According to HSE06-D3(BJ)//r²SCAN+rVV10, the etch step (*O)2SiF2 + CF3(g) → (*O)SiF2(CF3) + *O• (CF3• breaking the Si-O back bond, from the Si side; once the site has reacted with 1 HF) on a-SiO2 surface, F surface density 4.1 nm⁻² (Si site with initial d(Si–F) = 1.56, 1.57 Å and d(Si–O) = 1.60, 1.60 Å, 1.45 nm² supercell) (remark: not checked against measurements; one patch of a glass that a learned potential made; one site of one small amorphous model; the surface is metastable, as it has a lower form) has an E_ads before reaction (negative = bound) of -0.17 eV and an energy of reaction, separated reactants to product of 2.33 eV.
According to rev-vdW-DF2//r²SCAN+rVV10, the reaction GeH3SiH3(g) → GeH2SiH3* + H* (dissociative adsorption) at neighbouring atoms of two dimers in one row (bare Ge and bare Ge) on clean germanium (001) surface with a 2×1 reconstruction (slab model with a 2.56 nm² lateral cell) (remark: not checked against measurements) has an E_ads before reaction (negative = bound) of -0.52 eV and a product energy referenced to the separated reactants of -1.27 eV.
According to r²SCAN+rVV10, the reaction N-H* + Sn(NMe2)4 → N-Sn(NMe2)3* + HNMe2 (first ligand exchange) on Si(100)-(2×1), with one NH2 and one H on each dimer, and every NH2 on the same side of the row (1.18 nm² cell) (remark: not checked against measurements) has an adsorption energy E_ads of the reactant (negative = exothermic) of -0.88 eV, a net energy change from isolated reactants to isolated products of -0.56 eV, a ΔE from infinitely separated reactants to infinitely separated products for the best of the sites tested of -0.72 eV, an energy of reaction with all products still adsorbed, relative to the isolated reactants of -0.88 eV and a gaseous product desorption energy of 0.32 eV.